Calculated properties

gas-phase reaction LaCp2(NHMe) → LaCp2 + NHMe by PBE0-D3(BJ) => La-N bond distance to the departing ligand in the reactant complex 2.260 Å, overall Wiberg-Mayer bond order between the leaving ligand and the rest of the complex 1.07, relaxed force constant of the cleaved bond, before cleavage 185 N/m, total Bader charge of the departing ligand in the reactant complex -0.64 e, vertical bond dissociation energy, electronic energy only 361 kJ mol⁻¹